## MgAuZn3 [P21/m, #11]
r²SCAN results
mean atomic volume: 16.6 Å3/atom

## NaLi2PdCl6 [P1, #1]
HSE results
calculated band-gap energy: 1.84 eV

## Na2Ag2NiCl6 [C2/m, #12]
r2SCAN+U+rVV10 shifted to the HSE06 gap results
absorption threshold for vertical transitions at α = 1 μm⁻¹: 3.63 eV
calculated optical absorption onset relative to Eg: 0.05 eV
absorption threshold for vertical transitions at α = 10 μm⁻¹: 3.85 eV
α_dir(589 nm): 0.00 per μm
theoretical maximum power conversion efficiency of a 0.5 μm thick solar cell from direct absorption: 0.8 %

## Y4Cu2ZnAl [R-3m, #166]
r²SCAN results
bare Drude plasma energy: 3.29 eV
lowest bulk plasmon energy: 12.49 eV
total solar absorptance of an opaque surface: 48 %
visible light transmittance of a 10 nm film: 34 %
spectral width of the indefinite-permittivity range: 0.00 eV
mean interband ε″ (800–2500 nm): 21

## Zr6Ru5Cu [Immm, #71]
r²SCAN results
perceptual lightness L*: 75
a* coordinate in CIELAB color space: 3
CIE 1976 b* coordinate: 1
CIELAB chroma: 3

## NdFe2Ge2 [I4/mmm, #139]
r²SCAN results
interband part of Im ε(ω) at a photon energy of 3 eV: 10
interband part of Im ε(ω) at a photon energy of 5 eV: 11

## Pt7Ge2Sb [I4/mmm, #139]
r²SCAN results
⟨q_Bader⟩(Pt): -0.39 e
⟨q_Bader⟩(Ge): 0.87 e
⟨q_Bader⟩(Sb): 1.01 e

## C16H16N2O4S [P21]
r2SCAN+rVV10 results
closest C–H contact distance: 1.08 Å
closest O–N contact distance: 1.22 Å
C–C nearest-neighbor distance: 1.39 Å
closest O–S contact distance: 1.44 Å
closest C–N contact distance: 1.47 Å

## half-Heusler ScPtSb, Mössbauer hyperfine parameters of 121Sb
r²SCAN results
Sb Mössbauer isomer shift with respect to InSb: 2.01 mm/s
eQV_zz(Sb): 0.00 mm/s

## SrAg2Si2 [I4/mmm, #139]
r²SCAN results
⟨q_Bader⟩(Sr): 1.39 e
⟨q_Bader⟩(Ag): -0.33 e
⟨q_Bader⟩(Si): -0.37 e

## FeIr2Al4 [R-3m]
r²SCAN results
local magnetic moment on Fe: 2.52 μ_B
local magnetic moment on Ir: 0.04 μ_B

## Rb3LiCu2Br8 [C2/m, #12]
r2SCAN+U+rVV10 results
EFG Vzz (Li): -0.119 ×10²¹ V/m²
EFG asymmetry (Li): 0.01
Li NQCC (absolute value): 0.115 MHz
highest nuclear quadrupole resonance frequency of lithium: 0.057 MHz
EFG Vzz (Cu): -16.4 ×10²¹ V/m²
EFG asymmetry (Cu): 0.34

## Ba2LaIn2Bi4 [C2/m, #12]
r2SCAN+rVV10 results
perceptual lightness L*: 73
a* coordinate in CIELAB color space: -2
CIE 1976 b* coordinate: -3
CIELAB chroma: 3

## Ag2InCl5 [Cm]
HSE results
calculated lowest direct bandgap: 2.87 eV
calculated band gap with SOC: 2.85 eV

## Ba3(AsO4)2 [R-3m]
HSE results
calculated band-gap energy: 6.28 eV

## BaLaCuSi3 [Fmmm, #69]
r²SCAN results
perceptual lightness L*: 73
a* coordinate in CIELAB color space: -3
CIE 1976 b* coordinate: 2
CIELAB chroma: 3

## HfZrNi6 [P63/mmc, #194]
r²SCAN results
mean Bader basin volume V_Bader of Hf: 12.2 Å³
mean Bader basin volume V_Bader of Zr: 11.9 Å³
mean Bader basin volume V_Bader of Ni: 12.9 Å³

## GaAlVF6 [P312]
r2SCAN+U results
average on-site plus induced spin moment μs per V: 3 μ_B

## In3AsTeSe2 [Cm, #8]
r2SCAN+rVV10 results
hole effective mass along the b axis: 0.30 mₑ
hole mass 22° off [101]: 1.8 mₑ
hole mass 12° off [10−1]: 11 mₑ

## SrPtZn2Ge [Imm2]
r²SCAN results
per-atom electron population of the occupied Ge(4p) states: 3.7
DOS-weighted average of E − EF over occupied Ge 4p states: -2.99 eV

## Ba2Y2CuPtO8 [Pnma, #62]
r2SCAN shifted to the HSE06 gap results
long-wavelength limit of the optical refractive index n∞: 2.16
optical dielectric constant: 4.65
n(589 nm): 2.25
optical birefringence (λ → ∞): 0.046
double refraction for 589 nm light: 0.065
Abbe value: 12

## Sc2S3 [C2/c]
r²SCAN results
elastic shear modulus: 43.5 GPa
Young modulus: 107 GPa
lateral contraction ratio ν: 0.23
theoretical density: 2.91 g/cc
bulk modulus of elasticity: 63.9 GPa
A^U: 0.34
experiment: Sc2S3 (Fddd): density 2.897 g/cm³ (directly measured density)

## Ca3Ga9Ge2 [Immm]
r²SCAN results
interband part of Im ε(ω) at a photon energy of 3 eV: 21
interband part of Im ε(ω) at a photon energy of 5 eV: 5.3

## Ta4CoAs [P4/mcc]
r²SCAN results
Co NQCC (absolute value): 58.3 MHz
highest nuclear quadrupole resonance frequency of cobalt: 12.5 MHz
EFG Vzz (As): 15.6 ×10²¹ V/m²
EFG asymmetry (As): 0.00
As NQCC (absolute value): 117 MHz
highest nuclear quadrupole resonance frequency of arsenic: 58.7 MHz